We ran PET-OMat-S (machine-learned potential) on TaNb3Ni16Al4 [P-43m] (remark: doubtful: the cell and its end members may not have kept one structure) and found that its enthalpy of mixing ΔH$_{mix}$ from the F$\bar{4}$3m end members NbNi$_{4}$Al and TaNi$_{4}$Al is -0.187 meV atom⁻¹.